Simulation summary

With revPBE+D3, we obtain for a sheet of InAlS3 (Cm) (3 layers) a calculated energy band gap of 1.2 eV.